DFT results

crystal  symmetry  theory  result
C₁₅H₁₀BF₂NO  P1̄, #2  r²SCAN+rVV10  valence-band hole effective mass at an angle of 4° to a 3.0 m_0; hole mass 12° off [011] 13 m_0
ScInS3  Cmc21  r²SCAN+rVV10  hole mass along the b-axis 0.35 m_0; hole effective mass along the c axis 1.5 m_0; hole effective mass along a 1.5 m_0